SnCu₄Ni₂Sb₇ (Pm) was studied in WC, where its electronic DOS in a window of about ±0.4 eV centered on the Fermi energy equals 0.434 states/eV per atom.
Within N12, AlPd₆Sb (Amm2) is found to have an electronic DOS in a window of about ±0.4 eV centered on the Fermi energy of 0.469 states/eV per atom.
TaCr₃Cu₂S₈ (R3̄m) was studied in DFT-LDA (remark: not the ground state), where its electronic DOS in a window of about ±0.4 eV centered on the Fermi energy equals 0.360 states/eV per atom, its spin polarisation near the Fermi level equals 36.51 % and its largest local magnetic moment (spin contribution) equals 2.752 μB.
Within DFT-LDA, Sn₂Ga₆Cu₃Ca₃Si (C2) (at 6 GPa) is found to have an electronic DOS in a window of about ±0.4 eV centered on the Fermi energy of 0.224 states/eV per atom.
Within r2SCAN meta-GGA, NbZrO₄ (Pmmm) (on the lattice of ZrTiO4) is found to have an electronic DOS in a window of about ±0.4 eV centered on the Fermi energy of 0.418 states/eV per atom.
Within DFT (PBEsol), UCaSi₄ (Pmma) (remark: not the ground state) is found to have an electronic DOS in a window of about ±0.4 eV centered on the Fermi energy of 1.139 states/eV per atom, a spin polarisation near the Fermi level of 31.55 % and a largest local magnetic moment (spin contribution) of 1.200 μB.
Within PBEsol+D3(BJ), Pb₃CGe₂ (P4̄m2) is found to have an electronic DOS in a window of about ±0.4 eV centered on the Fermi energy of 0.271 states/eV per atom.
AlAu₅Mn (P4/mmm) was studied in HSE06 hybrid DFT, where its electronic DOS in a window of about ±0.4 eV centered on the Fermi energy equals 0.257 states/eV per atom and its largest local magnetic moment (spin contribution) equals 4.653 μB.
Within rVV10, ZrHf₄Se₈Te₂ (P3m1) is found to have an electronic DOS in a window of about ±0.4 eV centered on the Fermi energy of 0.201 states/eV per atom.
Within OFR2, BiIn₅Au₆ (R32) (+4.5% uniaxial strain along [1-100]) is found to have an electronic DOS in a window of about ±0.4 eV centered on the Fermi energy of 0.380 states/eV per atom.
Ti₃Y₅N₈ (R3̄m) (C2/m order with 50% unlike pairs) was studied in DFT-LDA, where its electronic DOS in a window of about ±0.4 eV centered on the Fermi energy equals 0.285 states/eV per atom.
C4N5S3 (P-1) (at 4 GPa) was studied in rev-vdW-DF2, where its electronic DOS in a window of about ±0.4 eV centered on the Fermi energy equals 0.151 states/eV per atom.
Within r2SCAN meta-GGA, Mg₅MnZrHf₅ (Imm2) (on the lattice of Hf5ZrMnZn5) is found to have an electronic DOS in a window of about ±0.4 eV centered on the Fermi energy of 0.489 states/eV per atom.
Within r2SCAN meta-GGA, In₂Rh (Fm3̄m) is found to have an electronic DOS in a window of about ±0.4 eV centered on the Fermi energy of 0.477 states/eV per atom, a G_Hill of 31.63 GPa, a VRH Young's modulus of 86.36 GPa, a C11 of 148.8 GPa, a C12 of 85.63 GPa and a C44 of 31.66 GPa.
Pd₂Co₂₀FeMn (Amm2) was studied in HSE06 hybrid DFT, where its electronic DOS in a window of about ±0.4 eV centered on the Fermi energy equals 0.304 states/eV per atom, its spin polarisation near the Fermi level equals -26.58 % and its largest local magnetic moment (spin contribution) equals 3.658 μB.
Pt₁₂CuMnTa₂ (I4/mmm) (-0.5% biaxial strain in the (001) plane) was studied in r2SCAN meta-GGA, where its electronic DOS in a window of about ±0.4 eV centered on the Fermi energy equals 0.573 states/eV per atom, its spin polarisation near the Fermi level equals 6.03 % and its largest local magnetic moment (spin contribution) equals 4.142 μB.
Within r²SCAN+SOC, La4Ga3 (R-3) is found to have an electronic DOS in a window of about ±0.4 eV centered on the Fermi energy of 0.935 states/eV per atom.
TlAuPd₂ (P4₂/mmc) (at 6 GPa) was studied in WC, where its electronic DOS in a window of about ±0.4 eV centered on the Fermi energy equals 0.362 states/eV per atom.
Bi₂SrS₄ (R3̄m) (R-3m order with 20% unlike pairs) was studied in rev-vdW-DF2, where its electronic DOS in a window of about ±0.4 eV centered on the Fermi energy equals 0.578 states/eV per atom and its ΔE relative to the R3̄m ordered structure (40% unlike pairs) equals 169.8 meV per atom.
Within r²SCAN+SOC, In₅Au₆ (C2/m) (-4.5% uniaxial strain along [100]) is found to have an electronic DOS in a window of about ±0.4 eV centered on the Fermi energy of 0.322 states/eV per atom.
Mg3Zr2TaZn3Sn3 (P-1) (P-1 order with 44% unlike pairs) was studied in GAM, where its electronic DOS in a window of about ±0.4 eV centered on the Fermi energy equals 0.450 states/eV per atom.
BiLa₂Te (Pmmn) was studied in HSE06 hybrid DFT, where its electronic DOS in a window of about ±0.4 eV centered on the Fermi energy equals 0.410 states/eV per atom.
LaNiSb (P63/mmc) was studied in r2SCAN meta-GGA, where its electronic DOS in a window of about ±0.4 eV centered on the Fermi energy equals 0.516 states/eV per atom.
PtPd2Cu9 (P4/mmm) (-2% uniaxial strain along [100]) was studied in r2SCAN meta-GGA, where its electronic DOS in a window of about ±0.4 eV centered on the Fermi energy equals 0.387 states/eV per atom, its E_strained − E_unstrained equals 1.383 meV per atom and its σ_uniaxial (tensile > 0) equals -1.575 GPa.
Ni2Pd4Cu3In3 (P3m1) (at 6 GPa) was studied in r2SCAN meta-GGA (remark: doubtful: the average over energy may be far from the value at the Fermi level itself, and can even change the other way), where its electronic DOS in a window of about ±0.4 eV centered on the Fermi energy equals 0.491 states/eV per atom.
Pt₅Se₈Te₂ (P3m1) was studied in rMS-RPBEl, where its electronic DOS in a window of about ±0.4 eV centered on the Fermi energy equals 0.296 states/eV per atom.
Within BEEF-vdW, SrCaSe4 (C2/m) is found to have an electronic DOS in a window of about ±0.4 eV centered on the Fermi energy of 0.356 states/eV per atom.
Ni3PtAu2Cu9 (Cm) was studied in r2SCAN meta-GGA, where its electronic DOS in a window of about ±0.4 eV centered on the Fermi energy equals 0.581 states/eV per atom, its spin polarisation near the Fermi level equals -40.55 % and its largest local magnetic moment (spin contribution) equals 0.558 μB.
MoTaSi (Pnma) was studied in WC, where its electronic DOS in a window of about ±0.4 eV centered on the Fermi energy equals 0.670 states/eV per atom.
Within LDA (VWN), InZr₃N₂ (P6₃/mmc) (at 16 GPa) is found to have an electronic DOS in a window of about ±0.4 eV centered on the Fermi energy of 0.476 states/eV per atom.
Al₅ZnIr₆ (Cmmm) was studied in DFT-LDA, where its electronic DOS in a window of about ±0.4 eV centered on the Fermi energy equals 0.141 states/eV per atom.
Within HSE06 hybrid DFT, Cu₁₀RuCo (Pm) is found to have an electronic DOS in a window of about ±0.4 eV centered on the Fermi energy of 0.300 states/eV per atom and a spin polarisation near the Fermi level of -7.25 %.